Calculated properties

* diamond cubic Si in Fd-3m, Sn on Si's site next to interstitial Fe, charge +1, spin 3/2, about C2v symmetry, nucleus: Si with 4 Si at 2.33 to 2.36 Å, 4.8 Å from the atom with the most spin, mean of 2 alike: HSE net spin within the atom's Voronoi cell 0.008 electrons, PAW-sphere s spin population of the atom 0.001 electrons, PAW-sphere p spin population of the atom 0.004 electrons, atomic d spin population ρd (PAW sphere) 0.001 electrons
* t-zirconium dioxide, zirconium-site nickel (Ni_Zr): r²SCAN shortest Ni–O bond length, q = +6 1.82 Å, distance of the Ni atom from the lattice site, charge +6 0.53 Å, shortest Ni–O bond length, q = +5 1.82 Å, distance of the Ni atom from the lattice site, charge +5 0.50 Å, shortest Ni–O bond length, q = +4 1.81 Å, distance of the Ni atom from the lattice site, charge +4 0.43 Å
* 2D MoS₂ (one monolayer thick) after swapping 11.5 S atoms per square nanometre for O, 1.40 nm² cell: r²SCAN+rVV10 q_Mo from Bader analysis before modification, averaged over surface Mo that will bond to 3 added O 1.33 e, mean atoms-in-molecules (AIM) Bader charge after the modification for surface Mo having 3 added O in its coordination shell 1.68 e, average initial length of the Mo–S back bonds left unbroken by the modification, for surface Mo atoms that bond to 3 added O 2.403 Å, dbb(Mo–S), mean over intact back bonds, after modification, surface Mo bonded to 3 added O 2.413 Å
* amorphous HfO2 with 6.7 OH per nm², reaction [C6H6N]* + HfI4 → I* + [C6H6N]HfI3 at a full inhibitor layer of aniline (bound by aniline + OH* → C6H6N* + H2O; 4.2 per nm²), less one molecule per cell,, 1.19 nm² cell: rev-vdW-DF2//r²SCAN+rVV10 (remark: not checked against measurements; one patch of a glass that a learned potential made) energy of the separated products relative to the separated reactants 0.14 eV